Relaxed structures from a DFT study of Co on Al's site in GaAl7N8 (Cm)

They can include metastable forms and reference structures, such as a clean host or a free molecule. Learned potentials proposed many of the starting structures, and made any amorphous part.

A periodic cell (Al27CoGa4N32, charge +2), relaxed in HSE06:
64
Lattice="-5.0094 -6.2314 -5.3961 5.0094 -6.2314 5.3961 -5.0098 -6.2314 5.3975" pbc="T T T"
Al -4.99 -7.839 -2.724
Al -7.509 -9.353 -1.804
N -4.387 -9.359 -1.833
Al -2.512 -9.383 -1.761
N -4.309 -6.232 -1.805
Co -2.508 -6.232 -1.806
N -1.975 -6.232 -0.112
N -6.965 -9.363 0.012
Ga -5.019 -9.358 0.003
N -1.897 -9.36 0.006
N -1.897 -3.104 0.006
Al -4.99 -6.232 0.055
Al -7.534 -10.935 0.858
N -4.4 -10.938 0.93
Al -2.493 -10.916 0.912
N 0.615 -10.879 0.909
N -4.392 -7.771 0.916
Al -2.521 -7.844 0.903
N 0.609 -7.812 0.909
N 0.609 -4.652 0.908
Al -2.521 -4.62 0.903
N 0.615 -1.585 0.909
Al -4.944 -14.005 2.711
N -1.867 -14.02 2.712
Al -4.944 -10.923 2.711
N -1.868 -10.908 2.712
Al 0.019 -10.856 2.672
Al -5.002 -7.792 2.702
N -1.898 -7.787 2.675
Al 0.005 -7.778 2.693
N -1.898 -4.678 2.675
Al 0.005 -4.686 2.693
N -6.934 -13.933 2.752
N -6.934 -10.994 2.752
N -4.415 -15.57 3.591
N -4.349 -12.464 3.562
Al -2.458 -12.464 3.601
N -4.415 -9.357 3.591
Al -2.499 -9.343 3.592
N 0.623 -9.336 3.563
Al 2.497 -9.313 3.635
N -4.388 -6.232 3.554
Al -2.492 -6.232 3.576
N 0.599 -6.232 3.591
Al 2.499 -6.232 3.588
Al -4.998 -15.578 5.392
Ga -4.95 -12.464 5.377
N -1.873 -12.464 5.397
Al -4.999 -9.349 5.392
N -1.956 -9.332 5.408
Ga -0.01 -9.337 5.399
N -1.897 -6.232 5.382
Al 0.015 -6.232 5.39
N 3.051 -6.232 5.39
Ga 4.993 -6.232 5.379
Al -2.495 -14.024 6.299
Al -2.495 -10.903 6.299
N 0.617 -10.925 6.312
Al -2.525 -7.761 6.254
N 0.609 -7.758 6.326
Al 2.516 -7.779 6.308
N -1.895 -14.037 8.092
N -1.895 -10.89 8.093
Al 0.008 -10.904 8.098

A periodic cell (Al27CoGa4N32, charge +1, net moment 3 μB), relaxed in HSE06 with forces of up to 0.11 eV/Å left:
64
Lattice="-5.0094 -6.2314 -5.3961 5.0094 -6.2314 5.3961 -5.0098 -6.2314 5.3975" pbc="T T T"
Al -4.985 -7.83 -2.709
N -4.383 -9.356 -1.824
Al -2.492 -9.359 -1.784
N -4.406 -6.23 -1.78
Co -2.466 -6.203 -1.765
N -6.909 -12.461 0.004
Al -5 -12.461 0.008
N -1.956 -12.462 0.002
Ga -5.019 -9.351 0.007
N -1.901 -9.351 0.013
N -6.967 -9.341 0.004
N -2.001 -6.235 0.036
N -1.9 -3.11 0.012
Al -4.999 -6.229 0.068
Al -7.52 -10.909 0.878
N -4.395 -10.932 0.931
Al -2.494 -10.909 0.911
N 0.612 -10.873 0.916
N -4.401 -7.77 0.935
Al -2.516 -7.829 0.934
N 0.604 -7.807 0.922
N 0.604 -4.651 0.922
Al -2.514 -4.634 0.934
N 0.613 -1.585 0.916
N -6.92 -14.027 2.691
Al -4.997 -14.015 2.705
N -1.877 -14.012 2.713
N -6.925 -10.892 2.684
Al -4.988 -10.905 2.704
N -1.878 -10.91 2.714
Al 0.021 -10.857 2.686
Al -5.008 -7.786 2.716
N -1.899 -7.797 2.712
Al 0.001 -7.78 2.709
N -1.898 -4.663 2.712
Al 0.002 -4.678 2.71
N -4.417 -15.568 3.6
Al -2.507 -15.571 3.601
N -4.391 -12.46 3.569
Al -2.486 -12.462 3.605
N -4.418 -9.354 3.6
Al -2.506 -9.35 3.604
N 0.628 -9.334 3.572
Al 2.517 -9.322 3.615
N -4.385 -6.229 3.567
Al -2.488 -6.23 3.599
N 0.593 -6.229 3.604
Al 2.496 -6.227 3.598
Al -5.005 -15.572 5.4
Ga -4.992 -12.46 5.398
N -1.89 -12.46 5.402
Al -5.003 -9.348 5.402
N -1.957 -9.348 5.402
Ga -0.009 -9.339 5.405
Ga 5.001 -6.23 5.393
Al -2.498 -14.017 6.31
Al -2.497 -10.904 6.312
N 0.611 -10.92 6.331
Al -2.509 -7.78 6.286
N 0.615 -7.758 6.327
Al 2.515 -7.782 6.309
N -1.899 -14.013 8.104
N -1.899 -10.906 8.104
Al 0.001 -10.903 8.113

A periodic cell (Al27CoGa4N32, charge +1, net moment 5 μB), relaxed in HSE06:
64
Lattice="-5.0094 -6.2314 -5.3961 5.0094 -6.2314 5.3961 -5.0098 -6.2314 5.3975" pbc="T T T"
Al -5.009 -7.818 -2.705
Al -2.497 -9.366 -1.776
N -4.386 -9.349 -1.826
N -4.422 -6.229 -1.793
Co -2.519 -6.229 -1.796
N -6.912 -12.461 0.008
Al -5.002 -12.46 0.01
N -1.956 -12.459 0.008
Ga -0.009 -12.46 -0.001
N -1.901 -9.35 0.012
N -6.965 -9.344 0.009
Ga -5.017 -9.349 0.009
N -1.953 -6.229 0
N -1.901 -3.106 0.013
Al -7.523 -10.911 0.884
N -4.399 -10.932 0.931
Al -2.501 -10.905 0.917
N 0.611 -10.873 0.923
N -4.397 -7.761 0.928
Al -2.511 -7.819 0.922
N 0.609 -7.812 0.925
Al -2.511 -4.638 0.921
N 0.61 -4.645 0.925
N 0.612 -1.585 0.923
N -6.905 -14.016 2.709
Al -4.971 -14.015 2.712
N -1.892 -14.021 2.713
N -6.906 -10.906 2.71
Al -4.969 -10.907 2.713
N -1.891 -10.9 2.713
Al 0.001 -10.871 2.691
Al -5.005 -7.785 2.713
N -1.898 -7.788 2.704
Al 0.003 -7.781 2.708
N -1.898 -4.669 2.703
Al 0.004 -4.676 2.707
N -4.416 -15.574 3.603
Al -2.509 -15.578 3.601
N -4.376 -12.461 3.57
Al -2.474 -12.46 3.606
N -4.416 -9.347 3.602
Al -2.509 -9.343 3.6
N 0.623 -9.34 3.57
Al 2.511 -9.323 3.623
N -4.386 -6.229 3.568
Al -2.49 -6.228 3.598
N 0.594 -6.228 3.606
Al 2.498 -6.23 3.601
Al -5.003 -15.572 5.402
Ga -4.972 -12.46 5.399
N -1.901 -12.46 5.412
Al 0 -12.46 5.439
Al -5.003 -9.348 5.402
N -1.956 -9.345 5.404
Ga -0.008 -9.339 5.405
Al -2.501 -14.018 6.314
Al -2.5 -10.901 6.314
N 0.613 -10.928 6.324
Al -2.512 -7.78 6.282
N 0.611 -7.757 6.327
Al 2.509 -7.783 6.313
N -1.898 -14.02 8.107
N -1.898 -10.903 8.107
Al 0.004 -10.904 8.11

A periodic cell (Al27CoGa4N32, charge +2), relaxed in DD-RSH-CAM:
64
Lattice="-5.0094 -6.2314 -5.3961 5.0094 -6.2314 5.3961 -5.0098 -6.2314 5.3975" pbc="T T T"
Al -4.988 -7.841 -2.725
Al -7.509 -9.352 -1.805
N -4.385 -9.359 -1.834
Al -2.511 -9.381 -1.762
N -4.291 -6.232 -1.805
Co -2.506 -6.232 -1.804
N -1.981 -6.232 -0.122
N -6.969 -9.365 0.012
Ga -5.02 -9.358 0.004
N -1.9 -9.358 0.005
N -1.901 -3.106 0.004
Al -4.992 -6.232 0.055
Al -7.535 -10.935 0.859
N -4.401 -10.939 0.93
Al -2.495 -10.917 0.911
N 0.615 -10.878 0.909
N -4.391 -7.767 0.917
Al -2.522 -7.844 0.904
N 0.609 -7.814 0.908
N 0.609 -4.65 0.908
Al -2.521 -4.62 0.904
N 0.615 -1.586 0.909
Al -4.941 -14.002 2.71
N -1.865 -14.019 2.71
Al -4.942 -10.925 2.71
N -1.865 -10.908 2.711
Al 0.021 -10.855 2.671
Al -5.001 -7.794 2.702
N -1.896 -7.787 2.675
Al 0.007 -7.778 2.692
N -1.896 -4.678 2.675
Al 0.007 -4.686 2.692
N -6.936 -13.92 2.76
N -6.937 -11.007 2.76
N -4.415 -15.567 3.591
N -4.344 -12.464 3.561
Al -2.454 -12.464 3.6
N -4.417 -9.36 3.592
Al -2.501 -9.344 3.591
N 0.623 -9.336 3.562
Al 2.497 -9.315 3.634
N -4.389 -6.232 3.551
Al -2.493 -6.232 3.573
N 0.597 -6.232 3.594
Al 2.497 -6.232 3.587
Al -5 -15.578 5.393
Ga -4.947 -12.464 5.377
N -1.875 -12.463 5.398
Al -5.001 -9.349 5.394
N -1.959 -9.331 5.407
Ga -0.011 -9.338 5.4
N -1.902 -6.233 5.382
Al 0.011 -6.232 5.393
N 3.046 -6.232 5.39
Ga 4.991 -6.232 5.378
Al -2.495 -14.026 6.3
Al -2.494 -10.901 6.301
N 0.618 -10.928 6.312
Al -2.526 -7.762 6.256
N 0.609 -7.757 6.326
Al 2.515 -7.779 6.308
N -1.894 -14.038 8.094
N -1.893 -10.889 8.094
Al 0.009 -10.902 8.098

A periodic cell (Al27CoGa4N32, charge +2), relaxed in DD-RSH-CAM:
64
Lattice="-5.0094 -6.2314 -5.3961 5.0094 -6.2314 5.3961 -5.0098 -6.2314 5.3975" pbc="T T T"
Al -5.01 -7.847 -2.73
Al -7.51 -9.35 -1.803
N -4.387 -9.357 -1.836
Al -2.516 -9.408 -1.764
N -4.465 -6.232 -1.803
Co -2.473 -6.232 -1.805
Ga -5.014 -9.354 -0.002
N -1.901 -9.357 0.005
N -6.962 -9.347 -0.002
N -1.901 -3.108 0.005
Al -5.011 -6.232 0.065
N -1.917 -6.232 0.092
Al -7.539 -10.915 0.834
N -4.391 -10.938 0.916
Al -2.494 -10.916 0.902
N 0.61 -10.876 0.908
Al -2.527 -7.857 0.937
N -4.398 -7.769 0.922
N 0.616 -7.822 0.914
Al -2.527 -4.607 0.936
N 0.616 -4.643 0.914
N 0.609 -1.588 0.908
N -6.872 -14.104 2.652
Al -4.923 -14.023 2.694
N -1.889 -14.021 2.704
Al -4.923 -10.904 2.694
N -1.889 -10.906 2.704
N -6.872 -10.824 2.652
Al 0 -10.849 2.667
Al -4.996 -7.788 2.709
N -1.889 -7.793 2.698
Al 0.01 -7.781 2.695
N -1.889 -4.672 2.697
Al 0.009 -4.684 2.695
N -4.406 -15.576 3.595
N -4.381 -12.464 3.556
Al -2.469 -12.464 3.598
N -4.407 -9.351 3.595
Al -2.501 -9.346 3.593
N 0.622 -9.338 3.56
Al 2.494 -9.287 3.632
N -4.383 -6.232 3.556
Al -2.492 -6.232 3.579
N 0.595 -6.232 3.593
Al 2.493 -6.232 3.592
Al -5.001 -15.576 5.391
Ga -4.926 -12.464 5.393
N -1.895 -12.464 5.401
Al -5.001 -9.352 5.391
N -1.952 -9.348 5.394
Ga -0.005 -9.342 5.395
N -1.902 -6.232 5.385
Al 0.011 -6.232 5.392
N 3.053 -6.232 5.388
Al -2.53 -7.781 6.231
Al -2.495 -14.026 6.303
Al -2.496 -10.902 6.303
N 0.611 -10.927 6.319
N 0.619 -7.758 6.312
Al 2.515 -7.779 6.298
N -1.888 -14.018 8.093
N -1.888 -10.909 8.092
Al 0.013 -10.908 8.105
Ga -0.012 -12.464 10.778
